Computed values

crystal & space group & theory & formation energy from the elements [eV/atom] \\
\hline
Sn3Si & P1 & PBEsol & 0.14 \\